compound & symmetry & system & functional & remark & result \\
\hline
WTa & R-3m, no. 166 & - & LDA & doubtful: it includes the strain energy of another functional's geometry & relative energy E_rel (reference: Cmmm ordering) -7.523 meV per atom \\
Hg2GeSe4 & Aem2, no. 39 & - & PBE & doubtful: it includes the strain energy of another functional's geometry & ΔHf -0.14 eV per atom \\
ReNiS4 & P2/m, no. 10 & - & PBEsol & - & ⟨d⟩ from the Ni site to its 6 NNs 2.312 angstrom \\
NbZrSr2O6 & P4/m, no. 83 & - & PBEsol & - & density ρ 5.679 g/cm^3; mean nearest-neighbour (NN) spacing 2.146 angstrom; lattice constant a 5.686 angstrom; cell parameter along the c axis 4.119 angstrom; ⟨d⟩ from the Nb site to its 6 NNs 2.027 angstrom \\
ideal beta-cristobalite GeO2 & - & - & PBEsol & doubtful & directional harmonic mean hole mass ⟨1/mh*⟩⁻¹ 1.915 mₑ \\
W8Ti2ZrHf & P3m1, no. 156 & - & PET-OMat-S (machine-learned potential) & - & ΔHf -0.02 eV per atom \\
MoGeSi & I4mm & +2.4% biaxial strain in the (001) plane, other dimensions held & RPBE & - & E(ε) − E(0) 20.89 meV per atom; direction-averaged in-plane stress σip (positive for tension) 8.942 GPa \\
Cu3CdO4 & P3m1, no. 156 & - & HSE03 & - & maximum site-projected spin moment 0.781 Bohr magnetons \\